First-principles data

- W3MoSe6S2 (space group P3m1): HSE06 calculated bandgap 0.95 eV
- TiNb6In2 (space group C2/m): r²SCAN calculated bandgap 0.00 eV